Simulation summary

With r²SCAN+rVV10, we obtain for In2PtI8 [C2/m] a first-stage gravimetric iodine release capacity of 26.4 %.

Calculations on BaSrI3 [Cmc21] with r²SCAN+rVV10 yield a first-stage gravimetric iodine release capacity of 21.0 %.